Computed values

According to DFT-r2SCAN, molybdenum (Mo) [Im3̄m] (tensile loading in the [221] direction, uniaxial stress state) has an interatomic distance for the most elongated Mo–Mo neighbor pair under 0% tensile strain of 2.729 Å, an interatomic distance for the most elongated Mo–Mo neighbor pair under 1% tensile strain of 2.755 Å, an interatomic distance for the most elongated Mo–Mo neighbor pair under 2.5% tensile strain of 2.794 Å, an interatomic distance for the most elongated Mo–Mo neighbor pair under 5% tensile strain of 2.861 Å, an interatomic distance for the most elongated Mo–Mo neighbor pair under 7.5% tensile strain of 2.930 Å and an interatomic distance for the most elongated Mo–Mo neighbor pair under 10% tensile strain of 2.998 Å.